First-principles data

compound, symmetry, case, theory, result
Rb2InBiIBr5, P1, -, MS-B86bl, average electron effective mass 0.27 m_e
AlAgIrNb, F-43m, -, DFT-PBEsol, density of states N(E) averaged over approximately E_F ± 0.2 eV 0.424 states/eV per atom; average v_F 1.874 10⁵ m/s
Mg2Si2As3P, C2, -, SCAN+rVV10, average electron effective mass 0.34 m_e
Ni2RuFeY4, I4/mmm, -1.5% (110) biaxial strain, PET-OMat-S (machine-learned potential), strain energy E_s 4.423 meV per atom; mean biaxial stress (tension positive) -2.519 GPa